Computed values

film of NiSb2(010) [Pnnm] on Ag2ZnSiS4(010) [Pc] / r2SCAN+rVV10 with HSE06 band edges (remark: this method failed a lab check: a barrier's change between two metals on one substrate) / Schottky barrier Φ_n: 1.52 eV / Schottky barrier Φ_p: 1.46 eV